We ran transition-state theory on optB88-vdW//r²SCAN+rVV10 (no better than guessing on published processes) on the initial uptake of tricarbonyl(1,3-cyclohexadiene)ruthenium with no inhibitor on bare cubic TaN(100), distorted versus amorphous SiO2 with 4.1 OH per nm² (precursor pressure at the surface 10 Pa) (remark: r2SCAN+rVV10 missed its lab check on sticking probabilities; first steps on ideal surfaces, not a film's selectivity; one patch of a glass that a learned potential made; the limits are for a further step that takes 1 s or no time; the slab has a lower form; this approach missed its lab check on selectivity; uptake on SiO2 may be too low; uptake on TaN(100) may be too high) and found that its lower limit of log10 of the uptake rate on TaN(100) over that on SiO2 (150 °C) is 1.5, its lower limit of log10 of the uptake rate on TaN(100) over that on SiO2 (250 °C) is 2.3, its lower limit of log10 of the uptake rate on TaN(100) over that on SiO2 (350 °C) is 2.8, its upper limit of log10 of the uptake rate on TaN(100) over that on SiO2 (150 °C) is 10.0, its upper limit of log10 of the uptake rate on TaN(100) over that on SiO2 (250 °C) is 10.7 and its upper limit of log10 of the uptake rate on TaN(100) over that on SiO2 (350 °C) is 9.7.